We ran rev-vdW-DF2 on WF6 adsorbed on a bare NiSi(010) slab, Pnma convention with the shortest lattice constant along b (adsorbed without dissociation, 0.89/nm²) (remark: may include a relaxation of the slab itself; partly dissociated, with a bond stretched by over 18%; the thin slab distorts; the surface is metastable, as it has a lower form; at best metastable, as a reacted form is lower in r2SCAN+rVV10) and found that its min. d(W–Si), adsorbate W to surface Si is 2.63 Å.